Calculated properties

An O atom (bonded to 2 Ga and 1 Zn; 3.45 Å from the defect) at interstitial H (charge -1; as H on metal; nearest metals Zn at 1.6 Å, Ga at 1.9 Å, Zn at 2.7 Å, Zn at 3.0 Å and Zn at 3.6 Å) in InGaZnO4 (amorphous) was studied in r2SCAN (remark: such values missed their lab check; a learned potential made the glass; usually not the lowest form at this charge), where its NQCC C_Q for ¹⁷O equals 3.75 MHz and its asymmetry parameter η of the electric field gradient tensor equals 0.37.